[r2SCAN+rVV10 shifted to the HSE06 gap] Cs3InS3 (space group C2/m): refractive index at 589 nm (at 35° from c) = 1.97, refractive index at 589 nm (along b) = 2.03, refractive index at 589 nm (at 48° from a) = 2.06
[r2SCAN+U shifted to the HSE06 gap] Cs2LiFe3F12 (space group R-3m): refractive index at 589 nm (across c) = 1.52, refractive index at 589 nm (along c) = 1.58
[r2SCAN shifted to the HSE06 gap] Ba2LuO3Br (space group P4/nmm): refractive index at 589 nm (across c) = 1.92, refractive index at 589 nm (along c) = 1.96
[r2SCAN+rVV10 shifted to the HSE06 gap] Sr4GeSe5 (space group I4): refractive index at 589 nm (across c) = 2.62, refractive index at 589 nm (along c) = 2.54
[r2SCAN+U+rVV10 shifted to the HSE06 gap] MgMnInCl5 (space group C2/c): refractive index at 589 nm (at 35° from a) = 1.87, refractive index at 589 nm (along b) = 1.90, refractive index at 589 nm (at 55° from c) = 1.91
[r2SCAN shifted to the HSE06 gap + spin-orbit coupling] RbCaI3 (space group Cmcm): refractive index at 589 nm (along a) = 1.92, refractive index at 589 nm (along b) = 1.91, refractive index at 589 nm (along c) = 1.92
[r2SCAN+rVV10 shifted to the HSE06 gap] PbCe2Cl2 (space group P-3m1): refractive index at 589 nm (across c) = 2.09, refractive index at 589 nm (along c) = 3.34
[r2SCAN+rVV10 shifted to the HSE06 gap] KNa2Tl3Br6 (space group C2/m): refractive index at 589 nm (at 50° from a) = 1.99, refractive index at 589 nm (along b) = 1.99, refractive index at 589 nm (at 34° from c) = 2.05
[r2SCAN+U shifted to the HSE06 gap] MnHfO4 (space group P2/c): refractive index at 589 nm (along b) = 2.43, refractive index at 589 nm (at 37° from c) = 2.45, refractive index at 589 nm (at 44° from a) = 2.58
[r2SCAN shifted to the HSE06 gap] HgScNpO6 (space group P312): refractive index at 589 nm (across c) = 2.45, refractive index at 589 nm (along c) = 2.24
[r2SCAN+rVV10 shifted to the HSE06 gap] K3Y3TeS8 (space group R-3m): refractive index at 589 nm (across c) = 2.85, refractive index at 589 nm (along c) = 2.42
[r2SCAN+rVV10 shifted to the HSE06 gap] NaLi2NpBr8 (space group P-1): refractive index at 589 nm (at 19° from a) = 1.83, refractive index at 589 nm (at 38° from c) = 2.02, refractive index at 589 nm (at 22° from b) = 2.33
[r2SCAN+U shifted to the HSE06 gap] alpha-CrPO4-type SrCo2Fe(PO4)3: refractive index at 589 nm (along a) = 1.84, refractive index at 589 nm (along b) = 1.80, refractive index at 589 nm (along c) = 1.82
[r2SCAN+U shifted to the HSE06 gap] Co(SO4)2 (space group P1): refractive index at 589 nm (at 18° from c) = 1.84, refractive index at 589 nm (at 40° from a) = 1.96, refractive index at 589 nm (at 41° from b) = 2.27
[r2SCAN+rVV10 shifted to the HSE06 gap] CsNpCl6 (space group R-3m): refractive index at 589 nm (across c) = 1.86, refractive index at 589 nm (along c) = 1.85
[r2SCAN shifted to the HSE06 gap] gamma-BiB3O6 (space group P2_1/c): refractive index at 589 nm (at 6° from a) = 1.98, refractive index at 589 nm (along b) = 1.98, refractive index at 589 nm (nearly perpendicular to the ab plane) = 2.03; vs experimental value: BiB3O6 (C2): refractive index 1.7854 (single crystal, middle principal value)
[r2SCAN+U shifted to the HSE06 gap] TiTa2O6 (space group P4_2/mnm): refractive index at 589 nm (across c) = 2.23, refractive index at 589 nm (along c) = 2.82
[r2SCAN+U shifted to the HSE06 gap] CoO (space group R-3m): refractive index at 589 nm (across c) = 2.22, refractive index at 589 nm (along c) = 2.19; vs experimental value: CoO (B1, Fm-3m): refractive index 2.33 (at 589 nm)
[r2SCAN shifted to the HSE06 gap] Cs2AgClF8 (space group Immm): refractive index at 589 nm (along a) = 1.45, refractive index at 589 nm (along b) = 1.81, refractive index at 589 nm (along c) = 1.84
[r2SCAN shifted to the HSE06 gap + spin-orbit coupling] BiCu2AlSe4 (space group I-42m): refractive index at 589 nm (across c) = 2.76, refractive index at 589 nm (along c) = 3.38
[r2SCAN shifted to the HSE06 gap] RbLi6NbO6 (space group R-3m): refractive index at 589 nm (across c) = 1.89, refractive index at 589 nm (along c) = 1.85
[r2SCAN shifted to the HSE06 gap] AgSc(SeO3)2 (space group Pnma): refractive index at 589 nm (along a) = 1.88, refractive index at 589 nm (along b) = 1.99, refractive index at 589 nm (along c) = 1.95
[r2SCAN+rVV10 shifted to the HSE06 gap] NaLi2VSe4 (space group I-42m): refractive index at 589 nm (across c) = 3.15, refractive index at 589 nm (along c) = 3.33
[r2SCAN+rVV10 shifted to the HSE06 gap] AlPS4 (space group P2_1/c): refractive index at 589 nm (at 64° from c) = 2.20, refractive index at 589 nm (along b) = 2.27, refractive index at 589 nm (at 21° from a) = 2.32
[r2SCAN shifted to the HSE06 gap] YPdF6 (space group P-1): refractive index at 589 nm (at 46° from b) = 1.62, refractive index at 589 nm (at 29° from a) = 1.65, refractive index at 589 nm (at 48° from c) = 1.68
[r2SCAN+rVV10 shifted to the HSE06 gap] RbAgPbCl6 (space group P312): refractive index at 589 nm (across c) = 1.79, refractive index at 589 nm (along c) = 1.78
[r2SCAN shifted to the HSE06 gap + spin-orbit coupling] LiTlI4 (space group I-4): refractive index at 589 nm (across c) = 2.76, refractive index at 589 nm (along c) = 2.81
[r2SCAN shifted to the HSE06 gap] LiAuF6 (space group R-3): refractive index at 589 nm (across c) = 1.82, refractive index at 589 nm (along c) = 1.84
[r2SCAN shifted to the HSE06 gap] Na5HgF8 (space group I-4): refractive index at 589 nm (across c) = 1.12, refractive index at 589 nm (along c) = 1.11
[r2SCAN+U shifted to the HSE06 gap] Li2V3SbO8 (space group R-3m): refractive index at 589 nm (across c) = 2.21, refractive index at 589 nm (along c) = 2.03
[r2SCAN+rVV10 shifted to the HSE06 gap] C17H14O3 (space group Cmc2_1): refractive index at 589 nm (along a) = 2.14, refractive index at 589 nm (along b) = 1.95, refractive index at 589 nm (along c) = 1.61
[r2SCAN shifted to the HSE06 gap] CeAg2TeO6 (space group R-3): refractive index at 589 nm (across c) = 2.38, refractive index at 589 nm (along c) = 2.27